First-principles data

C15 TiCo$_2$, Al dopant on a Ti site (AlTi), site fraction 1/8; r2SCAN; a-axis lattice constant: 6.568 Å; ⟨d$_{NN}$⟩ (dopant site, 16-fold coordination): 2.743 Å; relative change in mean atomic volume: -0.468 %